free-standing (001) slab of polar orthorhombic (Pca21) ZrO₂ with 6 cation layers, polar axis: c, cell: 1×2 (53 Å²), adsorbates per cell: 2 OH⁻ on the positive face and 2 H⁺ on the negative, doping per cell: 1 Ce_Zr, dopant position: outermost cation layer of the positive face by r2SCAN on r2SCAN+rVV10 geometries (remark: not checked against measurements) => dopant solution energy per Ce atom, fluorite CeO₂ consumed and monoclinic ZrO₂ released -0.207 eV per Ce